DFT results

CuGaNb (P21/m, No. 11) by r2SCAN => abs(CQ) for Cu 2.19 MHz, frequency of the uppermost Cu NQR line 1.21 MHz, electric field gradient (EFG) Vzz at gallium nuclei 6.52 ×10²¹ V/m², η of the EFG at Ga 0.25, abs(CQ) for Ga 27.0 MHz, frequency of the uppermost Ga NQR line 13.6 MHz
CaNiRu (Imma) by r2SCAN => abs(CQ) for Ni 16.6 MHz, frequency of the uppermost Ni NQR line 8.95 MHz, electric field gradient (EFG) Vzz at ruthenium nuclei 10.6 ×10²¹ V/m², η of the EFG at Ru 0.16, abs(CQ) for Ru 117 MHz, frequency of the uppermost Ru NQR line 35.0 MHz
As2HfNbTe2 (Imm2, No. 44) by r2SCAN => abs(CQ) for Nb 46.0 MHz, frequency of the uppermost Nb NQR line 7.33 MHz, electric field gradient (EFG) Vzz at arsenic nuclei 14.9 ×10²¹ V/m², η of the EFG at As 0.26, abs(CQ) for As 112 MHz, frequency of the uppermost As NQR line 56.5 MHz
NbNiRhZn (I-4m2, No. 119) by r2SCAN => abs(CQ) for Ni 15.6 MHz, frequency of the uppermost Ni NQR line 7.81 MHz, electric field gradient (EFG) Vzz at rhodium nuclei -3.68 ×10²¹ V/m², η of the EFG at Rh 0.00, electric field gradient (EFG) Vzz at zinc nuclei 0.87 ×10²¹ V/m², η of the EFG at Zn 0.00
Cs3NaBe2H8 (P-3m1) by r2SCAN => abs(CQ) for Be 0.190 MHz, frequency of the uppermost Be NQR line 0.095 MHz
B2Mn5SiW2 (P4/mbm, No. 127) by r2SCAN => abs(CQ) for B 0.347 MHz, frequency of the uppermost B NQR line 0.173 MHz
AuPdTi2 (P4/mmm, No. 123) by r2SCAN => abs(CQ) for Pd 37.3 MHz, frequency of the uppermost Pd NQR line 11.2 MHz
GaN3OSr4 (Pbca, No. 61) by r2SCAN => abs(CQ) for O 1.30 MHz, frequency of the uppermost O NQR line 0.390 MHz
GaNbPd2 (P4/mmm, No. 123) by r2SCAN => abs(CQ) for Nb 16.0 MHz, frequency of the uppermost Nb NQR line 2.66 MHz, electric field gradient (EFG) Vzz at gallium nuclei -2.05 ×10²¹ V/m², η of the EFG at Ga 0.00, abs(CQ) for Ga 8.50 MHz, frequency of the uppermost Ga NQR line 4.25 MHz
CuHO4P (R-3, No. 148) by r2SCAN+U => abs(CQ) for H 0.224 MHz, frequency of the uppermost H NQR line 0.175 MHz, electric field gradient (EFG) Vzz at phosphorus nuclei -1.78 ×10²¹ V/m², η of the EFG at P 0.65
Cl6CoNaPu (P-31c, No. 163) by r2SCAN+U => abs(CQ) for Co 81.1 MHz, frequency of the uppermost Co NQR line 17.4 MHz, electric field gradient (EFG) Vzz at chlorine nuclei -6.82 ×10²¹ V/m², η of the EFG at Cl 0.65, abs(CQ) for Cl 13.5 MHz, frequency of the uppermost Cl NQR line 7.19 MHz
CsSe5TiU (Pmma, No. 51) by r2SCAN+rVV10 => abs(CQ) for Ti 19.5 MHz, frequency of the uppermost Ti NQR line 4.18 MHz
Mg2Ag3Ga2 (C2/m) by r2SCAN => abs(CQ) for Ga 6.14 MHz, frequency of the uppermost Ga NQR line 3.51 MHz
CoCu2F9 (C2/m, No. 12) by r2SCAN+U => abs(CQ) for Co 235 MHz, frequency of the uppermost Co NQR line 50.3 MHz
BCuNY (P4/nmm, No. 129) by r2SCAN => abs(CQ) for N 0.720 MHz, frequency of the uppermost N NQR line 0.540 MHz
NSbTi2 (P63/mmc, No. 194) by r2SCAN => abs(CQ) for Sb 286 MHz, frequency of the uppermost Sb NQR line 85.8 MHz, electric field gradient (EFG) Vzz at nitrogen nuclei -0.49 ×10²¹ V/m², η of the EFG at N 0.00, abs(CQ) for N 0.244 MHz, frequency of the uppermost N NQR line 0.183 MHz